DFT results

Q: What does HISS give for a C dangling bond on a C adatom above a second-layer C, back-bonded to three Si, near the interface of nitrided SiO2 with the polar (0001) and (000-1) faces of 4H-SiC (0.5 Å into the amorphous SiO2 from interface 1, the Si face, (0001), of 4H-SiC against nitrided SiO2, total charge 0, reaction: C-H → bare C + H in a nearby bond) (remark: one path at one site in one model; the same calculation in HSE06 missed its lab check)?
A: The reaction energy (negative = exothermic) is 5.17 eV.